Calculated properties

Compound  System  Method  Remark  Result
the reaction Ru(Me-amd)2(CO)2* → Ru(Me-amd)2(CO)* + CO* on Al-terminated RuAl(100) precovered with 1.9 Me-amd per nm²  1.61 nm² cell, Me-amd: N,N'-dimethylacetamidinate  rev-vdW-DF2  DFT didn't follow the whole path  stretched Ru-C bond length in the TS geometry (bond breaking) 2.86 Å; imaginary frequency of the transition state (magnitude, rigid slab) 45 cm^-1; Q_ads^TS (Bader, net) -2.93 e; E_ZPE(TS) − E_ZPE(IS) -0.03 eV
reaction Ru(Me-amd)2(CO)2* + O* → Ru(Me-amd)2(CO)* + CO2* on Ru(0001) precovered with 7.5 O per nm²  1.59 nm² cell, Me-amd: N,N'-dimethylacetamidinate  rev-vdW-DF2  the barrier may be far too high, as the path may not begin at the reactant's lowest pose; the barrier may be too low, as DFT didn't follow the whole path; DFT didn't follow the whole path  stretched Ru-C bond length in the TS geometry (bond breaking) 2.55 Å; forming C-O bond distance at the TS 1.23 Å; imaginary frequency of the transition state (magnitude, rigid slab) 191 cm^-1; Q_ads^TS (Bader, net) -0.61 e; E_ZPE(TS) − E_ZPE(IS) 0.00 eV